Calculated properties

| Compound | Space group | Case | experiment | Method | Remark | Result |
|---|---|---|---|---|---|---|
| WCo intermetallic | Pm-3m | - | - | r2SCAN | not the ground state | V/N 13.5 Å³ per atom |
| ScPtAuCu intermetallic | Pmmm | - | - | HSE12s | - | DOS near EF (about ±0.2 eV) 0.484 states/eV per atom; Fermi-surface average of vF 5.397 10⁵ m/s |
| Au2CuSn4 intermetallic | R-3m | - | - | PET-OMat-S (machine-learned potential) | - | E_form -0.12 eV/atom |
| Pt9AuSn2 intermetallic | P4/mmm | - | - | PET-OMat-S (machine-learned potential) | - | V/N 16.5 Å³ per atom |
| La2Pd3CuGa4 intermetallic | P-4m2 | [100] axis strained uniaxially by -2.4% | - | PBEsol | - | V/N 18.8 Å³ per atom |
| AuPd2AgSn2 intermetallic | P3m1 | - | - | r2SCAN | - | density 11.59 g/cm3; mean NN distance 2.800 Å; lattice constant a 4.620 Å; c 5.852 Å; mean distance between the silver site and the 11 closest atoms 2.965 Å |
| SrZnGe2O6 | R-3 | - | - | MACE-MPA-0 (machine-learned potential) | - | elastic stiffness c44 25.00 GPa; Poisson's ratio (Hill) 0.307; polycrystalline longitudinal sound velocity 5.943 km s⁻¹; speed of sound (shear waves, polycrystal) 3.135 km s⁻¹; Debye temperature ΘD from the average sound velocity 436.2 K |
| cubic perovskite SrFeO3 | Pm-3m | spins parallel | SrFeO3 (perovskite, Pm-3m): ordered moment = 2.7 μB (for Fe, 77 K, helical spin structure) | HSE06 | - | maximum local spin moment 3.654 μ_B |
| Y2Zn17 intermetallic | R-3m | +1.2% (0001) biaxial strain | - | r2SCAN | - | strain perpendicular to the (0001) plane -0.508 % |
| eta-AuSn4 | Ccce | +1% (001) biaxial strain | - | r2SCAN | - | first-shell Sn bond distance (max.) 3.085 Å; strain perpendicular to the (001) plane -0.932 % |
| lutetium dicarbide (LuC2) | C2/c | - | LuC2 (I4/mmm): band gap = 0 eV (a metal, no gap) | HSE06 | - | computed bandgap 0.00 eV |
| CCl3F3Ge | C2/m | [100] axis strained uniaxially by +2% | - | HSE06+D3 | - | computed direct gap Eg,dir 6.490 eV |